Simulation summary

crystal & space group & case & method & remark & result \\
\hline
RbIrTaO6 & P4122, #91 & (101) surface plane & r2SCAN & may be polar & surface energy per unit area 0.85 J m-2 \\
ordered CdSe0.2S0.8 & R3m, #160 & - & HSE06 & - & electron Fermi-surface complexity factor calculated with the HSE06 hybrid functional 0.9; HSE06 conduction-band effective mass in the light-mass direction 0.17 m_e; HSE06 electron effective mass along the heaviest direction 0.17 m_e; HSE06 minimum direct CB1–CB2 splitting near the CBM 1.05 eV; assured electron Fermi-surface complexity factor N_v*K* at the HSE06 level 0.9; assured electron density-of-states effective mass (HSE06) 0.16 m_e \\
HgZn2Al3 & P-3m1, #164 & - & r2SCAN & - & magnetic moment per atom 0.00 μB/atom \\
Li2Ba3Te2F4 & I4/mmm, #139 & (105) surface plane & r2SCAN & - & surface energy per unit area 0.39 J m-2 \\
Cs2SnTe4 & C2 & - & r2SCAN & - & clamped-ion permittivity ε_∞ computed with the r2SCAN functional 5.47 \\
Ga2GeSe & I-42d, #122 & - & HSE06 & - & computed band gap E_g 1.10 eV \\
InGeS & P3m1, #156 & (11-20) surface plane & r²SCAN+rVV10 & - & surface energy per unit area 0.65 J m-2 \\
Sr2LaGaV2O9 & P-3m1 & no spin & r2SCAN & - & D_calc 6.09 g cm⁻³; cohesive energy E_c 5.98 eV/atom; total DOS at the Fermi energy 0.441 per eV per atom \\
tetragonal perovskite SrNbO3 & I4/mcm, #140 & - & r2SCAN & - & spectral width of the transparent region above the lowest plasmon frequency 2.75 eV; hyperbolic window width ΔE 0.00 eV; C* 83; lightness L* 60; a* (CIE 1976 L*a*b*) 50; CIELAB yellow-blue coordinate b* 65 \\
Ca2Ni9Al8 & R-3m, #166 & - & r2SCAN & - & mean atomic volume 13.7 Å³/atom \\
Ga2GeTe4 & I4, #79 & - & r²SCAN+rVV10 & - & ΔE_f -0.20 eV/atom \\
Cs4Rb2Ti2O7 & P21/c, #14 & temperature: 300 & r2SCAN & - & c-axis lattice thermal conductivity at room temperature from the Boltzmann transport equation with r2SCAN 0.55 W/(m K) \\